DFT results

| Formula | Symmetry | System | Method | Remark | Result |
|---|---|---|---|---|---|
| La2Ti13Se12 | P1 | two dopants in close proximity | DFT-PBEsol | doubtful: the cells may differ in a second way, such as a distortion that only some of them made, so their differences needn't come from the stated change | density of states N(E) averaged over approximately E_F ± 0.4 eV 0.797 states/eV per atom |
| FeCuO3 | R-3 | - | PET-OMat-S+D3(BJ) (machine-learned potential) | not the ground state | lowest ω_opt(Γ) (< 0 if imaginary) 173.7 cm-1 |
| β-Mn-type Mo3Al2C | - | - | OFR2 | doubtful: it includes the strain energy of another functional's geometry | E_f -0.22 eV per atom |
| MgHgZn2S4 | R3m | (11-20) surface, 7.8 Å film | DFT (LDA) | - | EA 3.99 eV |